DFT results

When a Gd-on-Ba substitution in tetragonal perovskite barium titanate is calculated with HSE06 hybrid DFT (remark: the perfect host is probably unstable at 0 K), the Gd–O nearest-neighbour bond length for charge +1 is 2.34 Å, the displacement of Gd from the lattice site in charge state +1 is 0.47 Å, the Gd–O nearest-neighbour bond length for charge 0 is 2.32 Å and the displacement of Gd from the lattice site in charge state 0 is 0.48 Å.